Computed values

When the W-Ir compound WIr5 (space group Amm2) ((100) biaxial strain, ε = +2.4%) is calculated with OFR2, the calculated bandgap energy is 0.00 eV.
When the copper sulfide CuS (space group C2/m) is calculated with WC (remark: doubtful: it includes the strain energy of another functional's geometry), the ΔHf is -0.16 eV per atom. When CuS (P63/mmc) is measured, the formation enthalpy is -53.1 kJ/mol (298 K).
We ran PET-OMat-S (machine-learned potential) on ordered Ni3Si0.5Ge0.5 (space group P4/mmm) and found that its cell volume per atom is 11.0 A^3/atom.
We ran MACE-MPA-0 (machine-learned potential) on NaGaAsH (space group P63mc) and found that its cell volume per atom is 19.0 A^3/atom.
We ran PET-OMat-S (machine-learned potential) on the Co-Pt compound CoPt5 (space group C2/m) and found that its lowest q = 0 optical phonon frequency ν_opt (minus sign if imaginary) is 70.80 1/cm.
When Na2ZrSeO6 (space group R-3) ((0001) biaxial strain, ε = +1%) is calculated with DFT-HSE06, the calculated lowest direct bandgap is 3.750 eV, the strain energy is 1.932 meV atom⁻¹ and the mean in-plane normal stress in the tension-positive convention is 3.111 GPa.
When ordered Ta0.5Nb0.5CoAl2 (space group P-4m2) is calculated with DFT-r2SCAN, the ΔHf is -0.18 eV per atom.
We ran MGGAC on W2CoAl3 (space group R-3m) (-3% biaxial strain in the (0001) plane) and found that its density of states N(E) averaged over approximately EF ± 0.2 eV is 0.262 states/eV per atom.
When RuW3Ni2Cu2Al8 (space group Fmmm) is calculated with DFT-r2SCAN, the cell volume per atom is 13.6 A^3/atom.
When the Fe-Ir compound Fe5Ir (space group Cmmm) is calculated with DFT-r2SCAN, the magnetization M is 2.46 μB/atom.
When Sn2C9Si5 (space group R3m) is calculated with BEEF-vdW (remark: doubtful), the density of states N(E) averaged over approximately EF ± 0.4 eV is 0.135 states/eV per atom.
When the Nb-Ir compound NbIr2 (space group P6/mmm) is calculated with DFT-HSE06, the C13 is 142.9 GPa, the C44 is 61.57 GPa, the polycrystalline Poisson's ratio ν (Hill average) is 0.374, the longitudinal acoustic velocity (polycrystalline average) is 4.926 km/s, the transverse acoustic velocity vT in polycrystalline form is 2.211 km/s and the Debye temperature ΘD from the average sound velocity is 298.6 K.
We ran LAK on TiPtNi2Si4 (space group Pm) (-2% uniaxial strain along [001]) and found that its density of states N(E) averaged over approximately EF ± 0.2 eV is 0.495 states/eV per atom.
When C5H5Cl3Zr (space group P21/m) (at 1.5 GPa) is calculated with r2SCAN+D3(BJ), the cell volume per atom is 13.4 A^3/atom.
When the cobalt silicide Co3Si (space group Pm-3m) ((111)-layered antiferromagnetic order) is calculated with DFT-r2SCAN, the density of states N(E) averaged over approximately EF ± 0.4 eV is 0.872 states/eV per atom, the maximum local spin moment is 1.450 Bohr magnetons and the energy difference ΔE relative to the calculation started from ferromagnetic (FM) order is 56.14 meV per Co atom.
When Ba2SrFeS6 (space group I4/m) is calculated with DFT-r2SCAN, the calculated bandgap energy is 0.00 eV.
When the ruthenium cobalt silicide RuCo3Si8 (space group Cmmm) (at 4 GPa) is calculated with DFT-PBEsol, the cell volume per atom is 12.8 A^3/atom.
When the potassium cadmium tin chloride K2CdSnCl6 (space group R3) is calculated with DFT-PBEsol, the C13 is 23.54 GPa, the C33 is 28.27 GPa, the C44 is 10.09 GPa, the polycrystalline Poisson's ratio ν (Hill average) is 0.372, the longitudinal acoustic velocity (polycrystalline average) is 3.603 km/s and the transverse acoustic velocity vT in polycrystalline form is 1.629 km/s.
When wurtzite ZnTe ((10-10) in-plane biaxial strain of -2.4%, no out-of-plane cell relaxation) is calculated with DFT-HSE06, the mean nearest-neighbour (NN) spacing is 2.614 Å, the d_min(Te–first shell) is 2.614 Å and the longest Te–neighbour distance in the first coordination sphere is 2.625 Å.
We ran BEEF-vdW on the potassium lanthanum chloride KLaCl4 (space group P4/mmm) (lattice fixed to that of KLaBr4) and found that its C11 is 30.75 GPa, its C12 is 14.95 GPa, its C13 is 0.78 GPa, its C33 is 21.30 GPa and its C44 is -15.85 GPa.
We ran EAM (force field) on TaWCo4 (space group P-3m1) and found that its GH is 69.06 GPa, its Hill-averaged Young's modulus is 186.4 GPa, its C11 is 313.7 GPa, its C12 is 158.5 GPa, its C13 is 150.1 GPa and its C33 is 318.4 GPa.
When the rubidium gallium bismuth hydride RbGaBiH (space group P3m1) is calculated with MACE-MPA-0 (machine-learned potential), the bulk modulus B0 is 21 GPa.
When Sc2S2Se (space group R-3m) is calculated with DFT (LDA), the cell volume per atom is 21.0 A^3/atom.
We ran DFT-r2SCAN on titanite-type CaGe2O5 (space group C2/c) (at 8 GPa) and found that its longest Ca–neighbour distance in the first coordination sphere is 2.495 Å and its relative change in volume ΔV/V0 is -5.158 %.